Compound & System & Theory & Remark & min E$_{seg}$ vs. interstitial solute in bulk Al (E$_{seg}$ < 0: segregation favored) [eV] \\
\hline
O at the Σ11 (113)[1-10] symmetric tilt grain boundary in fcc Al & one solute atom per 0.93 nm² & PBEsol & the same calculation in r2SCAN missed its lab check & -0.09 \\